First-principles data

HSE12s run on SiSn [No. 69], (001) facet, 16.4 Å film, hydrogen-capped (remark: doubtful: this k-mesh is coarse for a metal) finished: E_vac − E_VBM = 4.3 eV
LDA run on Cu2CrSe4 [No. 111], two-dimensional crystal, 1 layer finished: E_vac − E_VBM = 5.1 eV